At the hybrid DFT (HSE06) level, Ca1 Mn4 Si4 Zr1 (P4/mmm, #123) shows a density of states within about 0.4 eV of the Fermi level of 0.282 states/eV per atom and a largest spin moment on one atom of 4.013 μB.
At the r2SCAN+D3(BJ) level, an atomically thin sheet of Br6 Cd1 V2 (C2/m, #12) (2 layers) (remark: not the ground state) shows a net moment of 0.67 μB per atom.